When one Fe atom on free-standing monolayer 1H-MoTe2 with one Te vacancy in the upper face (where it lands from above, in a periodic sheet of 62 atoms) is calculated with r2SCAN+rVV10, the E$_{HOMO}$ − E$_{vac}$ (atom side) is -4.64 eV and the ε$_{LUMO}$ relative to E$_{vac}$ on the atom's side is -4.18 eV.
We ran HSE06+rVV10 on r2SCAN+rVV10 geometries on Co adatom on free-standing 1L 1H-WS$_{2}$ with a WS6 nanopore (one W and all six S bonded to it absent) (as adsorbed, periodic sheet model with 74 atoms) and found that its E$_{HOMO}$ − E$_{vac}$ (atom side) is -6.03 eV and its ε$_{LUMO}$ relative to E$_{vac}$ on the atom's side is -5.35 eV.